DFT results

PET-MAD-S 1.6 (machine-learned potential) run on Nb₅Ni [No. 65], at a pressure of 10 GPa (remark: without LO-TO splitting) finished: ω_max(Γ) = 257 cm⁻¹
r2SCAN meta-GGA run on BiSeO [No. 139], at a pressure of 2 GPa (remark: without LO-TO splitting) finished: ω_max(Γ) = 408 cm⁻¹
r2SCAN meta-GGA run on MgCd2ZnSe4 [R3m], on the lattice of MgCd2ZnS4 (remark: without LO-TO splitting) finished: ω_max(Γ) = 368 cm⁻¹
PET-MAD-S 1.6 (machine-learned potential) run on ScRuPtSn [I-4m2] (remark: without LO-TO splitting) finished: ω_max(Γ) = 255 cm⁻¹
GAM run on In₂GaAl₂Sb₅ [No. 160], at a pressure of 0.5 GPa (remark: without LO-TO splitting) finished: ω_max(Γ) = 299 cm⁻¹
GFN1-xTB (tight binding) run on ordered Sn₀.₁₂₅Ge₀.₆₂₅Si₀.₂₅ [No. 25] (remark: without LO-TO splitting) finished: ω_max(Γ) = 340 cm⁻¹
PET-OMat-S (machine-learned potential) run on SnCd₂Hg₂Se₅ [No. 119] (remark: without LO-TO splitting) finished: ω_max(Γ) = 165 cm⁻¹
PBEsol+D3(BJ)-ATM run on BeCdO₂ [No. 122], at a pressure of 3 GPa (remark: without LO-TO splitting) finished: ω_max(Γ) = 741 cm⁻¹
r2SCAN meta-GGA run on AgCu2PS4 [Pmn21], -1.6% biaxial strain in the (001) plane (remark: without LO-TO splitting) finished: ω_max(Γ) = 512 cm⁻¹
HSE06 hybrid DFT run on Ca₂CuAuO₄ [No. 123] (remark: without LO-TO splitting) finished: ω_max(Γ) = 826 cm⁻¹
PET-OMat-S (machine-learned potential) run on IrSnTe [No. 14], under biaxial strain of -4.5% in the (001) plane (remark: without LO-TO splitting) finished: ω_max(Γ) = 242 cm⁻¹
r2SCAN meta-GGA run on Ni₂PdS₄ [No. 65], at a pressure of 12 GPa (remark: without LO-TO splitting) finished: ω_max(Γ) = 342 cm⁻¹
PET-OMat-S (machine-learned potential) run on K3In2Cl5 [I4/mmm] (remark: without LO-TO splitting) finished: ω_max(Γ) = 164 cm⁻¹
HSE06 hybrid DFT run on B2Al4P5As [P3m1] (remark: without LO-TO splitting) finished: ω_max(Γ) = 730 cm⁻¹
HSE06 hybrid DFT run on YNi₃Ag₂ [No. 191] (remark: without LO-TO splitting) finished: ω_max(Γ) = 266 cm⁻¹
r2SCAN meta-GGA run on Sr₂MnPbTe₄ [No. 10], cell parameters taken from Sr₂CaPbTe₄ (remark: without LO-TO splitting) finished: ω_max(Γ) = 135 cm⁻¹